DFT results

1. CrP (Pnma, No. 62): r2SCAN mean Cr on-site force constant 192 N/m, mean P on-site force constant 178 N/m
2. SrCa$_2$O$_3$ (P-3m1, No. 164): r2SCAN mean Sr on-site force constant 146 N/m, mean Ca on-site force constant 136 N/m, mean O on-site force constant 109 N/m
3. SrPuO$_4$ (C2/m, No. 12): r2SCAN mean Sr on-site force constant 137 N/m, mean Pu on-site force constant 525 N/m, mean O on-site force constant 163 N/m
4. smithsonite (ZnCO$_3$) (R-3c, No. 167): r2SCAN mean Zn on-site force constant 128 N/m, mean C on-site force constant 900 N/m, mean O on-site force constant 408 N/m
5. AgGaAl$_4$S$_8$ (P-42m, No. 111): r2SCAN mean Ag on-site force constant 51 N/m, mean Ga on-site force constant 188 N/m, mean Al on-site force constant 201 N/m, mean S on-site force constant 158 N/m
6. Y$_2$O$_2$Se (P-3m1, No. 164): r2SCAN mean Y on-site force constant 204 N/m, mean O on-site force constant 159 N/m, mean Se on-site force constant 115 N/m
7. LaPtGe$_2$ (Cmcm, No. 63): r2SCAN mean La on-site force constant 88 N/m, mean Pt on-site force constant 163 N/m, mean Ge on-site force constant 126 N/m
8. AgInGeTe$_4$ (I-4, No. 82): r²SCAN+rVV10 mean Ag on-site force constant 48 N/m, mean In on-site force constant 110 N/m, mean Ge on-site force constant 161 N/m, mean Te on-site force constant 101 N/m
9. ZnBeTe$_2$ (I-42d, No. 122): r²SCAN+rVV10 mean Zn on-site force constant 94 N/m, mean Be on-site force constant 100 N/m, mean Te on-site force constant 137 N/m
10. FePd$_2$O$_6$ (P-31m, No. 162): r²SCAN+rVV10 mean Fe on-site force constant 282 N/m, mean Pd on-site force constant 582 N/m, mean O on-site force constant 216 N/m
11. SrBi$_3$CuS$_6$ (Pmc2$_1$, No. 26): r2SCAN mean Sr on-site force constant 70 N/m, mean Bi on-site force constant 93 N/m, mean Cu on-site force constant 49 N/m, mean S on-site force constant 89 N/m
12. trirutile ZnTa$_2$O$_6$: r2SCAN mean Zn on-site force constant 115 N/m, mean Ta on-site force constant 450 N/m, mean O on-site force constant 226 N/m
13. TmCuW$_2$O$_8$ (P2/c, No. 13): r2SCAN mean Tm on-site force constant 211 N/m, mean Cu on-site force constant 59 N/m, mean W on-site force constant 743 N/m, mean O on-site force constant 248 N/m
14. scheelite-type SrCrO$_4$: r2SCAN mean Sr on-site force constant 93 N/m, mean Cr on-site force constant 991 N/m, mean O on-site force constant 261 N/m
15. Al$_3$CrS$_6$ (R3, No. 146): r2SCAN mean Al on-site force constant 133 N/m, mean Cr on-site force constant 209 N/m, mean S on-site force constant 153 N/m
16. Ba$_3$Y$_2$F$_{12}$ (P4/mbm, No. 127): r2SCAN mean Ba on-site force constant 95 N/m, mean Y on-site force constant 303 N/m, mean F on-site force constant 85 N/m
17. Ba3SrMg4F16 (Cm): r2SCAN mean Ba on-site force constant 118 N/m, mean Sr on-site force constant 101 N/m, mean Mg on-site force constant 203 N/m, mean F on-site force constant 96 N/m
18. SrAlB3O7 (Cmme): r2SCAN mean Sr on-site force constant 136 N/m, mean Al on-site force constant 338 N/m, mean B on-site force constant 496 N/m, mean O on-site force constant 376 N/m
19. CaAu$_2$F$_8$ (P4/mcc, No. 124): r2SCAN mean Ca on-site force constant 127 N/m, mean Au on-site force constant 580 N/m, mean F on-site force constant 150 N/m
20. Sr2Pd3O8 (R-3m): r2SCAN mean Sr on-site force constant 149 N/m, mean Pd on-site force constant 558 N/m, mean O on-site force constant 209 N/m
21. Ba2MgGe2O7 (P-421m): r2SCAN mean Ba on-site force constant 101 N/m, mean Mg on-site force constant 209 N/m, mean Ge on-site force constant 589 N/m, mean O on-site force constant 229 N/m
22. LaTaO$_4$ (C2/c, No. 15): r2SCAN mean La on-site force constant 198 N/m, mean Ta on-site force constant 612 N/m, mean O on-site force constant 211 N/m
23. xenotime-type DyAsO$_4$: r2SCAN mean Dy on-site force constant 241 N/m, mean As on-site force constant 807 N/m, mean O on-site force constant 272 N/m
24. CdInAsS (R3m): r²SCAN+rVV10 mean Cd on-site force constant 84 N/m, mean In on-site force constant 149 N/m, mean As on-site force constant 162 N/m, mean S on-site force constant 113 N/m
25. NH4BAsO4F (Cc): r²SCAN+rVV10 mean N on-site force constant 1048 N/m, mean H on-site force constant 262 N/m, mean B on-site force constant 512 N/m, mean As on-site force constant 813 N/m, mean O on-site force constant 337 N/m, mean F on-site force constant 216 N/m
26. CsVI3 (P63/mmc): r²SCAN+U+rVV10 mean Cs on-site force constant 15 N/m, mean V on-site force constant 100 N/m, mean I on-site force constant 54 N/m
27. Mg$_2$TeSe (R3m, No. 160): r²SCAN+rVV10 mean Mg on-site force constant 88 N/m, mean Te on-site force constant 106 N/m, mean Se on-site force constant 98 N/m
28. Mg$_2$SnSiAs$_4$ (I-4, No. 82): r²SCAN+rVV10 mean Mg on-site force constant 94 N/m, mean Sn on-site force constant 171 N/m, mean Si on-site force constant 207 N/m, mean As on-site force constant 153 N/m
29. Bi$_5$CuS$_8$ (C2, No. 5): r2SCAN mean Bi on-site force constant 95 N/m, mean Cu on-site force constant 47 N/m, mean S on-site force constant 86 N/m
30. NaB$_3$H$_8$ (Pmn2$_1$, No. 31): r²SCAN+rVV10 mean Na on-site force constant 24 N/m, mean B on-site force constant 465 N/m, mean H on-site force constant 147 N/m
31. Nb$_2$Te$_3$ (C2/m, No. 12): r²SCAN+rVV10 mean Nb on-site force constant 162 N/m, mean Te on-site force constant 141 N/m
32. HoAsSe (Pnma, No. 62): r2SCAN mean Ho on-site force constant 123 N/m, mean As on-site force constant 100 N/m, mean Se on-site force constant 119 N/m